Calculated properties

HSE06 gives Ca2Pb3As3O12Br (space group P6_3/m) an E_form of -1.76 eV/atom.